Calculated properties

[PBEsol on rescaled r2SCAN geometries] additional Ar atom in a-TiSi, in one cell, at the highest saddle of the easiest endless path, with nearby atoms Ti 2.34, Ti 2.40, Ti 2.45, Si 2.68 Å away, without zero-point energy (remark: not checked against measurements; the chain of hops may not join up in DFT; for H in metallic glasses such barriers are mostly above the measured ones; a learned potential made the glass): Ea,perm per atom (Ar gas reference) = 6.68 eV
[HSE06-D3(BJ)//r2SCAN+rVV10] clean Si(001)-2×1, with its top layer of As, neutral N atom on Si's site, 2.36 nm² cell (remark: r2SCAN+rVV10 missed its lab check; includes a rearrangement of the surface): segregation energy from the ninth to the second atomic layer, negative if favourable = 0.16 eV, layer-9-to-layer-3 segregation energy, beneath-dimer-row position, negative values favour segregation = -0.71 eV, E_seg, 9th → 4th layer, between dimer rows (negative if favorable) = 0.29 eV, E_seg(9→4), site below a dimer row, negative = favourable = -0.33 eV, sixth-layer segregation energy, referenced to the ninth layer, negative if favourable = 0.03 eV
[PBEsol on HSE06 geometries] diamond cubic Si (Fd3̄m), Pt–Ga defect pair (PtSi–GaSi), charge 0, spin 1/2, about Cs symmetry, nucleus: Si with 3 Si at 2.34 to 2.36 Å and 1 Ga at 2.39 Å, 4.01 Å from the atom with the most spin (remark: the isotropic part lacks core polarization): ²⁹Si Fermi contact term = -25.1 MHz, anisotropic ²⁹Si hyperfine constant b (A∥ = a + 2b) = -5.44 MHz
[LAK with a full core hole on r2SCAN geometries] amorphous In-Ga oxide (In:Ga = 1:5), O atom (neighbours Ga at 1.87 Å (which has 4 O), Ga at 1.93 Å (4 O), Ga at 2.01 Å (4 O); 1.69 Å from the defect) at an O vacancy (charge +2; the missing O was bonded to 3 Ga; nearest metals Ga at 1.7 Å, Ga at 2.1 Å, Ga at 2.2 Å, Ga at 2.4 Å and Ga at 3.2 Å), 1 eV broadening, energy scale calibrated to ZnO's measured peak (remark: not checked against measurements; a learned potential made the glass): O K-edge XANES peak height (absolute cross section, peak 1 of 3) = 1.56 Mb, O K-edge absorption cross section at the 2nd of 3 peaks = 0.72 Mb, σ_peak (O K-edge XAS, peak 3 of 3) = 0.46 Mb
[optB86b-vdW on r2SCAN geometries] OsAl (Pm3̄m), Sb diffusion by exchange with a vacancy, occupying the Al lattice site, associated with a missing Al atom (remark: not checked against measurements; an upper bound; activation energies built on it missed their lab check): migration energy for three-dimensional diffusion = 3.73 eV, maximum saddle-point energy of the dopant-moving jumps, with the lowest dopant–vacancy pair as zero = 3.49 eV
[HISS] β-Si₃N₄, H–Al defect pair (Hᵢ–Al_Si), total magnetization (μB): 0 for q = 0, 1 for q = -1, metastable minimum for q = -1 (remark: one charge is never the lowest (negative U); this method missed its lab check): acceptor ionization energy (0/-) = 6.37 eV, acceptor level (0/-) below Ec = 0.25 eV
[transition-state theory on rev-vdW-DF2//r2SCAN+rVV10] hydroxylated α-cristobalite SiO₂(101) with 4.9 single silanols per nm², reaction Cr(CO)6 → Cr(CO)5* + CO (neutral ligand's displacement), 1.63 nm² surface cell (remark: not checked against measurements): log₁₀ of the rate of crossing the barrier from the gas, per free site, in s⁻¹, at p = 1 Torr and T = 100 °C = -15.3, log₁₀ of the rate of crossing the barrier from the gas, per free site, in s⁻¹, at p = 1 Torr and T = 200 °C = -11.6, log₁₀ of the rate of crossing the barrier from the gas, per free site, in s⁻¹, at p = 1 Torr and T = 300 °C = -9.1, log₁₀ of the rate of crossing the barrier from the gas, per free site, in s⁻¹, at p = 1 Torr and T = 400 °C = -7.3, log10 of the surface reaction rate constant in s⁻¹, starting from the adsorbed state, at 100 °C = -8.3, log10 of the surface reaction rate constant in s⁻¹, starting from the adsorbed state, at 200 °C = -3.6
[PBEsol ΔSCF on r2SCAN+rVV10 geometries] clean c-TaN(100) with a distorted structure, Cl atom (in ClSn; bonded to Sn, and to Ta of the surface) of reacted SnCl4 (split into Cl2Sn (on Ta) and 2 × Cl (on Ta)), adsorption density 0.65 nm⁻² (remark: its lab check passed, but had no case like this; the thin slab distorts; the surface is metastable, as it has a lower form; the slab is probably too thin, so it may be 0.4 eV off; other products may be lower): Cl 2p3/2 BE (vs. EF, one-point calibration to experiment) = 198.84 eV
[PBEsol at r2SCAN's lattice] wurtzite GaN (P6₃mc), Mn–Li defect pair (MnGa–LiGa), charge 0, Cs symmetry, local vibrational mode: the 3rd highest of 7, mostly of atoms other than the defect's Li, in a phonon gap (remark: its lab check passed, but had no case like this): harmonic frequency = 476 1/cm
[harmonic transition-state theory on r2SCAN+rVV10//rev-vdW-DF2] reaction Ru(C6H6)(chd)* → Ru(cyclo[CH2CHCHCHCHCH])(C6H6)* + H* on Ru(10-15) precovered with 5.9 O per nm², 1.69 nm² cell, chd: 1,3-cyclohexadiene (remark: the same calculation in rev-vdW-DF2 missed its lab check on clean surfaces' barriers; the layer rearranges into a higher form than its reference, and a lower one may exist; an adsorbate's ring lies on the surface, and has nearly left its metal; the barrier may be far too high, as the path may not begin at the reactant's lowest pose; the search may have missed a lower arrangement of the layer; the barrier may be too low, as DFT didn't follow the whole path; may be too fast, as any rise to the separated fragments isn't counted): log10(kf/s⁻¹) at 200 °C = 8.6, log10(kf/s⁻¹) at 300 °C = 9.6, log10(kf/s⁻¹) at 400 °C = 10.2
[PBEsol with a finer k-mesh on r2SCAN+rVV10 geometries] wurtzite-type Al₀.₆₇Sc₀.₃₃N(0001) capacitor with Ti-terminated TiN(111) electrodes at zero bias, 8 cation planes thick, ordered alloy with zigzag chains of the rarer cation, rock-salt TiN strained to fit the film, single domain, with 1/3 F added for each outermost cation at its top interface, polarized away from the top interface (remark: not checked against measurements; the electrode is strained by up to 5.6%; an interface reacted; includes any change in the interface's reconstruction): energy change from the stoichiometric interface (relative to F2 at 0 K, uncorrected) = -3.31 eV per F added
[rev-vdW-DF2 on r2SCAN+rVV10 geometries] a-HfAl₂O₅, reaction Hf-O + NH3 → Hf-NH2 + H-O of one molecule with one Hf-O bond, single representative site, r(Hf–O) = 2.12 Å, 6 O on the attacked Hf, 2 Al + 1 Hf on the leaving O, angles to the bond 117°/132° (remark: not checked against measurements; a learned potential made the glass; other bonds change too; the search is unsure in glasses with a metal): pre-reaction complex (PRC) formation energy from the free gas molecule and the empty glass host = 0.55 eV